DFT results

When a Ga atom (bonded to 4 O; 3.58 Å from the defect) at an O vacancy holding one H (charge -1; as H on metal; the missing O was bonded to 2 In and 1 Ga; nearest metals Ga at 1.6 Å, In at 2.1 Å, In at 2.7 Å, Ga at 3.5 Å and Ga at 3.6 Å) in amorphous InGaZnO4 quenched at 270 K/ps is calculated with HSE06 on r2SCAN geometries (remark: such values missed their lab check; a learned potential made the glass; it may ionize in a larger cell; metals trap two of the electrons, and in HSE06 such forms are almost never as stable as charge +1), the quadrupole interaction constant C_Q of the ⁷¹Ga nucleus is -9.3 MHz.